DFT results

Crystal, System, Method, Remark, Partial charge of the reacting Si atom at the transition state from Bader analysis [e], Partial charge of the reacting F atom at the transition state from Bader analysis [e], Partial charge of the reacting S atom at the transition state from Bader analysis [e], Partial charge of the reacting H atom at the transition state from Bader analysis [e]
a-SiO₂ with 4.1 F/nm², "reaction F* + BuSH → SBu* + HF (BuSH = butanethiol), 1.45 nm² supercell", r²SCAN+rVV10, one patch of a glass that a learned potential made; the slab has a lower form, 3.27, -0.77, -0.62, 0.48